Calculated properties

Crystal & Case & Functional & Tensile surface stress averaged over directions [N/m] \\
\hline
CsCl-type HfRu(100) slab & outermost layer half a layer of Ru, subsurface Hf & r²SCAN & 2.4 \\